First-principles data

HSE06 gives a vacant O site with 2 additional H near the a-HfO2/a-SiO2 interface (model #2) (1.0 Å into the amorphous HfO2 from interface 1) (remark: one site in one model; a lower structure may be missing; the passivant doesn't stay bonded at the defect; a nearby site is lower; a lower state of another sort isn't counted; not checked against measurements) a binding energy of 2 H atoms relative to separate interstitials 5.0 Å into amorphous HfO2 (positive if bound), Fermi level at the amorphous HfO2 valence-band edge of -0.77 eV and an energy gained by binding 2 separate interstitial H atoms from 5.0 Å into a-HfO2 (positive if bound), E_F at the middle of the a-HfO2 band gap of -0.77 eV.